DFT results

wurtzite AlN (P63mc), Hf on Al's site next to O on N's site, charge -1, spin 1/2, about Cs symmetry, nucleus: Al with 4 N at 1.88 to 1.89 Å, 5.32 Å from the atom with the most spin, mean of 2 alike | DD-PBE0 on HSE06 geometries | aluminum-27 nuclear quadrupole coupling eQV_zz/h 1.70 MHz | local spin population from Voronoi analysis 0.006 electrons
α-Al2O3 (R-3c), interstitial Ag, charge +2, spin 1/2, about Ci symmetry, nucleus: Al with 6 O at 1.79 to 2.10 Å, 2.3 Å from the atom with the most spin, mean of 2 alike | HSE06 | aluminum-27 nuclear quadrupole coupling eQV_zz/h -1.02 MHz | EFG asymmetry parameter η 0.42 | local spin population from Voronoi analysis -0.006 electrons | l = 0 projected spin population in the atom's PAW sphere -0.001 electrons | p-projected spin magnetization within the atom's PAW sphere -0.002 electrons | d-projected spin magnetization within the atom's PAW sphere -0.001 electrons